Calculated properties

1. atomic H adsorbed on Si-terminated PtSi(011) (axes b < a < c) precovered with 5.1 H per nm², 1.58 nm² cell: rev-vdW-DF2 shortest H-Pt distance (adsorbate H, surface Pt) 1.63 Å